DFT results

DFT (r2SCAN) run on PtSrTeO₆ in P312, No. 149 finished: largest Pockels coefficient = 0.46 pm/V, largest n3r = 4.40 pm/V, largest n3r over the permittivity along the field = 0.45 pm/V
DFT (r2SCAN) run on TiSrTeO₆ in P312, No. 149 finished: largest Pockels coefficient = 4.31 pm/V, largest n3r = 35.7 pm/V, largest n3r over the permittivity along the field = 2.44 pm/V
DFT (r2SCAN) run on In₂Ba₂O₅ in I4̄2m, No. 121 finished: largest Pockels coefficient = 7.56 pm/V, largest n3r = 64.4 pm/V, largest n3r over the permittivity along the field = 4.35 pm/V
DFT (r2SCAN) run on ScLiP₂O₇ in P2₁, No. 4 finished: largest Pockels coefficient = 1.88 pm/V, largest n3r = 8.20 pm/V, largest n3r over the permittivity along the field = 1.23 pm/V
DFT (r2SCAN) run on barium tetragermanate-type BaSi₄O₉ in P321, No. 150 finished: largest Pockels coefficient = 0.90 pm/V, largest n3r = 4.46 pm/V, largest n3r over the permittivity along the field = 0.54 pm/V
r2SCAN and r2SCAN+rVV10 run on In₇Te₁₀ in R32, No. 155 finished: largest Pockels coefficient = 2.45 pm/V, largest n3r = 58.5 pm/V, largest n3r over the permittivity along the field = 5.23 pm/V
DFT (r2SCAN) run on NH₄LiBeF₄ in Pna2₁, No. 33 finished: largest Pockels coefficient = 1.58 pm/V, largest n3r = 4.01 pm/V, largest n3r over the permittivity along the field = 0.74 pm/V
r2SCAN and r2SCAN+rVV10 run on In₂Mg₃S₆ in R3, No. 146 finished: largest Pockels coefficient = 2.44 pm/V, largest n3r = 23.3 pm/V, largest n3r over the permittivity along the field = 2.95 pm/V